Computed values

| formula | space group | system | theory | remark | result |
|---|---|---|---|---|---|
| Mg6SO3Se2 | P1 | biaxially strained by +3% in the (100) plane, cell otherwise fixed | PBEsol | without LO-TO splitting | maximum zone-center phonon frequency (no LO-TO splitting) 508 cm⁻¹ |
| MgCa2S3 | Immm | - | r²SCAN | - | softest optical mode frequency at q = 0 (negative if unstable) 64.53 cm⁻¹ |
| ordered Si0.5Ge0.25Sn0.25 | P3m1 | -2% isotropic strain within the (10-10) plane | PET-OMat-S (machine-learned potential) | - | volume 24.1 Å^3/atom |
| Cu2ZnGeS3Te | Cm | - | N12 | - | theoretical band gap Eg 0.40 eV |